Task: estimate the r2SCAN+rVV10 result for the barium lead selenide Ba3PbSe4 (Pm-3m).
Answer: elastic shear modulus 23 GPa and Young's modulus 59 GPa

Q: What does r2SCAN+U give for the barium chromium vanadium oxide BaCr2VO6 (Cmcm)?
A: The elastic shear modulus is 51 GPa and the Young's modulus is 132 GPa.

Task: estimate the r²SCAN result for the potassium iron arsenide KFe2As2 (I4/mmm).
Answer: elastic shear modulus 23 GPa and Young's modulus 57 GPa

Q: What does r2SCAN+U give for the calcium chromium ruthenium oxide Ca2CrRuO6 (P21/c)?
A: The elastic shear modulus is 98 GPa and the Young's modulus is 249 GPa.

Q: What does r2SCAN+rVV10 give for AlZnAsSe (R3m)?
A: The elastic shear modulus is 37 GPa and the Young's modulus is 95 GPa.

Task: estimate the r²SCAN result for Ta2Sc2SrBa3O12 (Pn-3m).
Answer: elastic shear modulus 101 GPa and Young's modulus 252 GPa

Q: What does r2SCAN+rVV10 give for the magnesium copper zinc germanide Mg4Cu3ZnGe4 (P-43m)?
A: The elastic shear modulus is 40 GPa and the Young's modulus is 104 GPa.

Q: What does r²SCAN give for the lead manganese oxide Pb2MnO4 (P42/mbc)?
A: The elastic shear modulus is 18 GPa and the Young's modulus is 49 GPa.

Task: estimate the r2SCAN+rVV10 result for the cesium tin phosphide Cs5SnP3 (P21/c).
Answer: elastic shear modulus 9.8 GPa and Young's modulus 25.2 GPa

Q: What does r2SCAN+rVV10 give for ZnCd2Se2S (Cmc21)?
A: The elastic shear modulus is 19 GPa and the Young's modulus is 52 GPa.

Q: What does r²SCAN give for WBO3 (C2/c)?
A: The elastic shear modulus is 193 GPa and the Young's modulus is 477 GPa.

Task: estimate the GGA-PBEsol result for the W-Mo-Tc-Al compound WMo2Tc3Al (P4/mmm).
Answer: elastic shear modulus 125 GPa and Young's modulus 324 GPa

Task: estimate the GGA-PBEsol result for LaAsO (Cmcm).
Answer: elastic shear modulus 41 GPa and Young's modulus 104 GPa

Q: What does GGA-PBEsol give for BePtS2 (P42/mmc)?
A: The elastic shear modulus is 40 GPa and the Young's modulus is 108 GPa.

Q: What does r2SCAN+U give for Ni2Ge3O8 (R-3m)?
A: The elastic shear modulus is 82 GPa and the Young's modulus is 203 GPa.

Task: estimate the r²SCAN result for Zn2Pt4Ca2Sr3P6 (P-3m1).
Answer: elastic shear modulus 43 GPa and Young's modulus 110 GPa

Task: estimate the GGA-PBEsol result for MoTa2CN2 (P3m1).
Answer: elastic shear modulus 242 GPa and Young's modulus 593 GPa

Q: What does r2SCAN+rVV10 give for ZnAlSbSe (Pmn21)?
A: The elastic shear modulus is 30 GPa and the Young's modulus is 78 GPa.

Q: What does r²SCAN give for the gadolinium yttrium copper oxide GdYCu2O4 (R-3m)?
A: The elastic shear modulus is 34 GPa and the Young's modulus is 94 GPa.

Task: estimate the r²SCAN result for the lithium calcium nickel nitride LiCa2NiN2 (Pmmm).
Answer: elastic shear modulus 46 GPa and Young's modulus 117 GPa

Task: estimate the r²SCAN result for CaZrAs2O8 (I-4m2).
Answer: elastic shear modulus 66 GPa and Young's modulus 173 GPa

Task: estimate the r2SCAN+rVV10 result for the yttrium aluminum boride YAlB4 (Pbam).
Answer: elastic shear modulus 160 GPa and Young's modulus 373 GPa

Q: What does r2SCAN+rVV10 give for TlGeTe2 (I4/mcm)?
A: The elastic shear modulus is 14 GPa and the Young's modulus is 36 GPa.

Q: What does r²SCAN give for ScTiN2 (Fd-3m)?
A: The elastic shear modulus is 194 GPa and the Young's modulus is 463 GPa.

Q: What does r2SCAN+D4 give for TiNb2 (P-3m1)?
A: The elastic shear modulus is 37 GPa and the Young's modulus is 103 GPa.

Task: estimate the r²SCAN result for Ca4ZnSi7 (P3m1).
Answer: elastic shear modulus 40 GPa and Young's modulus 98 GPa

Q: What does r2SCAN+U give for the bismuth chromium oxide BiCrO3 (P-1)?
A: The elastic shear modulus is 44 GPa and the Young's modulus is 113 GPa.

Q: What does r2SCAN+rVV10 give for ordered Hg0.5Zn0.5Br2 (R-3m)?
A: The elastic shear modulus is 9 GPa and the Young's modulus is 23 GPa.

Q: What does r2SCAN+rVV10 give for FeSeS (P213)?
A: The elastic shear modulus is 127 GPa and the Young's modulus is 295 GPa.

Q: What does r²SCAN give for the sodium niobium oxide NaNbO3 (R3c)?
A: The elastic shear modulus is 53 GPa and the Young's modulus is 138 GPa.

Task: estimate the r2SCAN+rVV10 result for Rb2Ge2O3 (R-3m).
Answer: elastic shear modulus 30 GPa and Young's modulus 70 GPa

Q: What does r²SCAN give for the yttrium nickel antimonide YNiSb (F-43m)?
A: The elastic shear modulus is 61 GPa and the Young's modulus is 152 GPa.